{"compound": "Y3Rh9Sn3Si2", "space_group": "#189", "system": "p-type transport", "method": "r²SCAN with spin–orbit coupling", "remark": "The undoped crystal's own electrons and holes change the coefficient by 10 μV/K or more up to 10²¹ per cm³ at 300 K, up to 10²¹ at 600 K and up to 10²¹ at 900 K, and the second set's often at heavier doping and lower temperature too. Those values, of which some even have their sign reversed, hang on the overlap, and on giving electrons and holes the same relaxation time. HSE06 gives these bands no gap", "highest power factor normalised by the relaxation time at 300 K [×10¹⁰ W/(m K² s)]": 0.48, "highest power factor normalised by the relaxation time at 600 K [×10¹⁰ W/(m K² s)]": 1.0, "highest power factor normalised by the relaxation time at 900 K [×10¹⁰ W/(m K² s)]": 0.65}
{"compound": "Cs2S", "space_group": "#62", "system": "conduction-band electrons", "method": "HSE06 with spin–orbit coupling", "largest ratio of power factor to scattering time at 300 K with a thermopower of at least 100 μV/K in magnitude [×10¹⁰ W/(m K² s)]": 2.3, "largest ratio of power factor to scattering time at 600 K with a thermopower of at least 100 μV/K in magnitude [×10¹⁰ W/(m K² s)]": 6.9, "largest ratio of power factor to scattering time at 900 K with a thermopower of at least 100 μV/K in magnitude [×10¹⁰ W/(m K² s)]": 17}
{"compound": "Ba2Ni3O8", "space_group": "C2/m", "system": "electrons", "method": "HSE06 with spin–orbit coupling", "highest power factor normalised by the relaxation time at 300 K [×10¹⁰ W/(m K² s)]": 13, "highest power factor normalised by the relaxation time at 600 K [×10¹⁰ W/(m K² s)]": 24, "highest power factor normalised by the relaxation time at 900 K [×10¹⁰ W/(m K² s)]": 29}
{"compound": "Sn4GeTe4Se", "space_group": "#160", "system": "conduction-band electrons", "method": "HSE06 with spin–orbit coupling", "largest ratio of power factor to scattering time at 300 K with a thermopower of at least 100 μV/K in magnitude [×10¹⁰ W/(m K² s)]": 12, "largest ratio of power factor to scattering time at 600 K with a thermopower of at least 100 μV/K in magnitude [×10¹⁰ W/(m K² s)]": 42}
{"compound": "CaInBr3", "space_group": "#63", "system": "p-type transport", "method": "HSE06 with spin–orbit coupling", "highest power factor normalised by the relaxation time at 900 K [×10¹⁰ W/(m K² s)]": 19}
{"compound": "TiAs2O7", "space_group": "#15", "system": "p-type transport", "method": "HSE06 with spin–orbit coupling", "highest power factor normalised by the relaxation time at 900 K [×10¹⁰ W/(m K² s)]": 16}
{"compound": "BaGeO3", "space_group": "P212121", "system": "holes", "method": "HSE06 with spin–orbit coupling", "remark": "The holes are so heavy that they may hop rather than move in bands, which the calculation assumes", "highest power factor normalised by the relaxation time at 600 K [×10¹⁰ W/(m K² s)]": 18}
{"compound": "CaAl12O19", "space_group": "P63/mmc", "system": "electrons", "method": "HSE06 with spin–orbit coupling", "highest power factor normalised by the relaxation time at 300 K [×10¹⁰ W/(m K² s)]": 2.7, "highest power factor normalised by the relaxation time at 600 K [×10¹⁰ W/(m K² s)]": 7.2, "highest power factor normalised by the relaxation time at 900 K [×10¹⁰ W/(m K² s)]": 12}
{"compound": "ScAl3C3", "space_group": "#194", "system": "p-type transport", "method": "HSE06 with spin–orbit coupling", "largest ratio of power factor to scattering time at 300 K with a thermopower of at least 100 μV/K in magnitude [×10¹⁰ W/(m K² s)]": 4.4, "largest ratio of power factor to scattering time at 600 K with a thermopower of at least 100 μV/K in magnitude [×10¹⁰ W/(m K² s)]": 12}
{"compound": "WMo2Te4Se2", "space_group": "#156", "system": "p-type transport", "method": "r²SCAN with spin–orbit coupling", "remark": "The undoped crystal's own electrons and holes change the coefficient by 10 μV/K or more up to 10¹⁹ per cm³ at 600 K and up to 10²⁰ at 900 K, and the second set's often at heavier doping and lower temperature too. Those values, of which some even have their sign reversed, hang on the gap, and on giving electrons and holes the same relaxation time. r2SCAN usually makes a gap too narrow. HSE06 gives these bands a gap of 0.71 eV", "highest power factor normalised by the relaxation time at 300 K [×10¹⁰ W/(m K² s)]": 4.7, "highest power factor normalised by the relaxation time at 600 K [×10¹⁰ W/(m K² s)]": 13, "highest power factor normalised by the relaxation time at 900 K [×10¹⁰ W/(m K² s)]": 24}
{"compound": "hexagonal GaTe", "system": "p-type transport", "method": "HSE06 with spin–orbit coupling", "highest power factor normalised by the relaxation time at 900 K [×10¹⁰ W/(m K² s)]": 15}
{"compound": "CaSn4Te5", "space_group": "#71", "system": "conduction-band electrons", "method": "HSE06 with spin–orbit coupling", "largest ratio of power factor to scattering time at 600 K with a thermopower of at least 100 μV/K in magnitude [×10¹⁰ W/(m K² s)]": 39}